First-principles data

Crystal	Symmetry	System	Theory	Refractive index n at 589 nm with electron-hole interaction	experimental value
normal spinel Mg₂SnO₄	-	-	HSE06+BSE	1.969	-
orthorhombic Li₂SrGeSe₂S₂	Fmm2	-	G0W0+BSE	2.391	-
4H-SiC	P6₃mc	+2.4% [112̄0] uniaxial strain	HSE06+BSE	2.716	unstrained SiC (4H, P63mc): refractive index = 2.64 (at 600 nm)
ScSbO4	Cmmm	-0.8% uniaxial strain along [010]	HSE06+BSE	2.059	-
ZnSnTeO6	P312	-	HSE06+BSE	2.030	-
cubic ordered Sr₀.₂₅Ca₀.₇₅O	Pm3̄m	under biaxial strain of +3% in the (001) plane	HSE06+BSE	2.018	-
monoclinic Zn₂As₂O₇	C2/m	under an applied pressure of 15 GPa	HSE06+BSE	1.896	-
LiNbO3-type MgSnO₃	-	-	HSE06+BSE	2.014	-
cubic NaTl₂AlF₆	Fm3̄m	-	HSE06+BSE	1.891	-
HfSn2O6	P-31m	on the lattice of HfPt2O6	HSE06+BSE	2.046	-
CuAu-ordered Ga₀.₅Al₀.₅N	-	-	HSE06+BSE	2.400	-
tetragonal ordered NaBr₀.₅Cl₀.₅	P4/nmm	2:2 superlattice	HSE06+BSE	1.861	-